Simulation summary

| Compound | Case | Method | Remark | Result |
|---|---|---|---|---|
| SiO<sub>2</sub>(101) (α-cristobalite, 4.9 single silanols/nm²) | band of the Hf-O stretch of O bonded to Hf and Ta (one mode per cell) at the reacting site after the step Ta-O-H* + HfCl4 → Ta-O-HfCl3* + HCl (earlier: TaCl5 binds at O-H and loses Cl as HCl, then H2O replaces the grafted group's Cl with OH, releasing HCl (four times)), supercell cross-section 1.6 nm² | PBEsol | not checked against measurements; the product may have lower forms; rough, from few k-points | I<sub>IR</sub> per cell (in-plane, x + y) 27 km/mol |
| β-Si<sub>3</sub>N<sub>4</sub>(0001) with 6.0 NH<sub>2</sub>/nm² and 6.0 NH/nm² | band of the antisymmetric Si-N stretch of N bonded to Hf and two Si (one mode per cell) at the reacting site after the step N-H* + HfCl4 → N-HfCl3* + HCl, supercell cross-section 1.5 nm² | PBEsol | not checked against measurements; the product may have lower forms | infrared band strength per cell for out-of-plane polarisation 48 km/mol |
| clean Si(111)-(2×2) adatom surface | band of the Si-H stretch of SiH bonded to two Cl and Si (one mode per cell) at the reacting site after the step SiH2Cl2(g) → SiHCl2* + H* (at an adatom and the nearest rest atom (bare Si and bare Si)), supercell cross-section 1.5 nm² | rev-vdW-DF2 | not checked against measurements; the product may have lower forms | infrared band strength per cell for out-of-plane polarisation 26 km/mol |
| pristine Mo(110) | band of the umbrella of CH3 bonded to three Mo (mixed with the antisymmetric deformation of CH3 bonded to three Mo; one mode per cell) at the reacting site after the step NMe2* → NMe* + CH3* (earlier: NMe2 is adsorbed alone), supercell cross-section 1.1 nm² | r2SCAN+rVV10 | not checked against measurements; the product may have lower forms | infrared band strength per cell for out-of-plane polarisation 17 km/mol |